At the RPBE level, a (110) slab of CsCl-type ruthenium monosilicide (remark: on (110), next to Ru) shows a transition-state energy for splitting H2 in RPBE of 0.12 eV and an energy of H2's fragments side by side in RPBE of 0.09 eV.